K6PbGeSe6 [Cm]; r2SCAN+D3(BJ) (remark: doubtful); hole conductivity effective mass (directional harmonic mean) 0.793 mₑ
Ag2SiS3 [Cc]; r2SCAN+D3(BJ)-ATM (remark: doubtful); hole conductivity effective mass (directional harmonic mean) 1.685 mₑ
strontium hafnium selenide Sr$_2$HfSe$_4$ [Pbam]; DFT (r2SCAN); hole conductivity effective mass (directional harmonic mean) 0.501 mₑ
CsNaMg2Bi2 [P4mm]; DFT (r2SCAN); hole conductivity effective mass (directional harmonic mean) 0.418 mₑ
RbMgAs$_3$O$_6$ [R3]; PBEsol+D3 (remark: doubtful); hole conductivity effective mass (directional harmonic mean) 3.140 mₑ
CsRbS [R-3m]; DFT (PBEsol) (remark: doubtful); hole conductivity effective mass (directional harmonic mean) 2.427 mₑ
PoTe3Se8 [P2/m]; r2SCAN+D3(BJ) (remark: doubtful: the gap is so narrow that the bands may be inverted); hole conductivity effective mass (directional harmonic mean) 0.298 mₑ
Na3Sr2CaAsSb2 [Amm2]; DFT (PBEsol); hole conductivity effective mass (directional harmonic mean) 0.233 mₑ; Hill shear modulus 24.70 GPa; modulus of elasticity (Hill average) 59.64 GPa; maximum zone-centre vibrational frequency of the computational cell 213.0 cm-1; mixing energy relative to Na$_3$Sr$_3$AsSb$_2$ and Na$_3$Ca$_3$AsSb$_2$ in the P$\bar{6}$2m structure 1.278 meV atom⁻¹; isotropic Poisson ratio (VRH) 0.207
NaZnCdGaO4 [I-4]; vdW-DF3-opt2; hole conductivity effective mass (directional harmonic mean) 0.577 mₑ
Sb$_3$AsO$_2$S$_4$ [Cm]; rVV10 (remark: doubtful); hole conductivity effective mass (directional harmonic mean) 1.772 mₑ
CaCu$_2$SiTe$_4$ [I$\bar{4}$2m]; DFT (PBEsol); hole conductivity effective mass (directional harmonic mean) 0.475 mₑ
CdZn$_3$SeS$_3$ [Amm2]; rMGGAC; hole conductivity effective mass (directional harmonic mean) 0.486 mₑ
HfSi$_2$GeO$_8$ [Cmmm]; TASK; hole conductivity effective mass (directional harmonic mean) 1.579 mₑ
Li$_2$NbPO$_6$ [R$\bar{3}$]; DFT (PBEsol); hole conductivity effective mass (directional harmonic mean) 1.993 mₑ; Hill shear modulus 137.7 GPa; modulus of elasticity (Hill average) 329.8 GPa; elastic stiffness c11 359.9 GPa; elastic stiffness c12 62.13 GPa
CsBrI$_2$ [R$\bar{3}$m]; DFT (r2SCAN) (remark: doubtful); hole conductivity effective mass (directional harmonic mean) 1.630 mₑ
GaB$_3$N$_4$ [P$\bar{4}$3m]; WC; hole conductivity effective mass (directional harmonic mean) 0.673 mₑ
Zn2OS [I-42d]; DFT (PBEsol); hole conductivity effective mass (directional harmonic mean) 0.423 mₑ; Hill shear modulus 36.78 GPa; modulus of elasticity (Hill average) 98.95 GPa; elastic stiffness c11 131.7 GPa; elastic stiffness c12 91.67 GPa; elastic stiffness c13 93.82 GPa
cesium lithium tin chloride CsLiSnCl$_6$ [P312]; DFT (r2SCAN) (remark: doubtful); hole conductivity effective mass (directional harmonic mean) 5.091 mₑ
zirconium ruthenium iodide ZrRuI$_6$ [P31m]; DFT-LDA (remark: doubtful); hole conductivity effective mass (directional harmonic mean) 6.513 mₑ
Mg$_2$Sb$_2$Se$_3$SI$_2$ [Cm]; DFT (r2SCAN); hole conductivity effective mass (directional harmonic mean) 0.877 mₑ; maximum zone-centre vibrational frequency of the computational cell 290.2 cm-1; mixing energy relative to MgSbSe$_2$I and MgSbS$_2$I in the C2/m structure 0.105 meV atom⁻¹
K$_2$YO$_6$Br [Fm$\bar{3}$m]; SCAN+rVV10 (remark: doubtful); hole conductivity effective mass (directional harmonic mean) 1.840 mₑ
silver zinc aluminum oxide AgZn$_2$AlO$_4$ [I$\bar{4}$2m]; DFT (PBEsol) (remark: doubtful: the gap is so narrow that the bands may be inverted); hole conductivity effective mass (directional harmonic mean) 2.305 mₑ
strontium platinum tungsten oxide SrPtWO$_6$ [P312]; MN15-L; hole conductivity effective mass (directional harmonic mean) 1.469 mₑ
LuGaSe2 [R-3m]; TASK; hole conductivity effective mass (directional harmonic mean) 0.224 mₑ
potassium tin gallium fluoride KSnGaF$_6$ [P312]; mBEEF; hole conductivity effective mass (directional harmonic mean) 1.205 mₑ
beryllium zinc sulfide BeZn$_3$S$_4$ [I$\bar{4}$2m]; BLYP; hole conductivity effective mass (directional harmonic mean) 0.441 mₑ
MgBeHg2Te4 [I-42m]; DFT (PBEsol); hole conductivity effective mass (directional harmonic mean) 0.145 mₑ; Hill shear modulus 17.07 GPa; modulus of elasticity (Hill average) 45.35 GPa; elastic stiffness c11 61.16 GPa; elastic stiffness c12 37.93 GPa
rubidium iridium sulfide RbIrS$_2$ [R$\bar{3}$m]; SOGGA; hole conductivity effective mass (directional harmonic mean) 0.785 mₑ; Hill shear modulus 44.85 GPa; modulus of elasticity (Hill average) 113.2 GPa; elastic stiffness c11 186.6 GPa; elastic stiffness c12 55.52 GPa
Ba2MgS2I2 [I4/mmm]; LAK; hole conductivity effective mass (directional harmonic mean) 0.925 mₑ
yttrium indium niobium oxide YInNb$_2$O$_8$ [P2]; DFT (r2SCAN); hole conductivity effective mass (directional harmonic mean) 1.837 mₑ
Tl$_2$ZrCl$_4$IBr [Cm]; rSCAN (remark: doubtful); hole conductivity effective mass (directional harmonic mean) 1.298 mₑ
Cd$_{3}$PbSSe$_{2}$Te [Cm]; DFT (PBEsol) (remark: doubtful); hole conductivity effective mass (directional harmonic mean) 0.690 mₑ